intermetallic MgHfCuZn [No. 216]
functional: WC
ΔH_f: -0.17 eV atom⁻¹